Computed values

With HSE06 ΔSCF on r2SCAN geometries, we obtain for an As–C defect pair (AsB–CAs) in cubic boron monoarsenide (charge -1, atom: B with 1 C at 1.63 Å and 3 As at 2.07 to 2.19 Å, 1.6 Å from the defect) (remark: such values missed their lab check, which had only other elements; one k-point can split like atoms by about 0.3 eV) an E_B(B 1s) − E_B(B 1s, perfect crystal) of -0.26 eV. Calculations on a B–B defect pair (BMg–BMg) in MgO (magnesia) [Fm-3m] (charge 0, atom: B with 3 O at 1.49 to 1.62 Å, 1 B at 1.61 Å and 3 Mg at 2.47 to 2.51 Å, part of the defect) with HSE06 ΔSCF on r2SCAN geometries (remark: such values missed their lab check, which had only other elements) yield a B 1s XPS chemical shift vs. B on the Mg site (q = +1) of -3.37 eV. Calculations on a B atom (bonded to 3 Cl, and to Ge of the surface) of intact adsorbed BCl3 on bare Ge(100) in the p(2×2) buckled-dimer reconstruction (coverage 0.78 per nm²) with HSE06 ΔSCF on r2SCAN+rVV10 geometries (remark: not checked against measurements; partly dissociated, with a bond stretched by over 18%; at best metastable, as a reacted form is lower; less sure, as electrons probably drifted into a level that the hole pulls down) yield a B 1s core-level shift with respect to B bound to 3 Cl atoms in gaseous BCl3 of -3.86 eV. With PBEsol ΔSCF on r2SCAN geometries, we obtain for a B–Be defect pair (B_Ga–Be_i) in wurtzite gallium(III) nitride (charge +2, atom: B with 3 N at 1.45 to 1.55 Å and 1 Be at 1.89 Å, part of the defect) (remark: such values missed their lab check, which had only other elements) a B 1s XPS chemical shift vs. B on the Ga site (q = 0) of 0.82 eV. Calculations on a B atom (bonded to 3 Cl, and to O of the surface) of intact adsorbed BCl3 on β-Si3N4(0001) surface with 6.0 OH and 6.0 NH groups per nm² (coverage 0.67 per nm²) with HSE06 ΔSCF on r2SCAN+rVV10 geometries (remark: not checked against measurements; the surface is metastable, as it has a lower form; a bond of the surface opens) yield a B 1s core-level shift with respect to B bound to 3 Cl atoms in gaseous BCl3 of -1.96 eV. With r2SCAN ΔSCF, we obtain for Al on B's site next to B on N's site in h-BN [P63/mmc] (at the measured lattice, charge -2, atom: B with 3 B at 1.60 to 1.79 Å and 1 Al at 1.88 Å, part of the defect) (remark: such values missed their lab check, which had only other elements) an E_B(B 1s) − E_B(B 1s, perfect crystal) of -7.86 eV, an initial-state component of the boron 1s XPS chemical shift, referenced to the defect-free host of -6.62 eV and a final-state contribution to the B 1s core-level shift relative to the perfect crystal of -1.24 eV.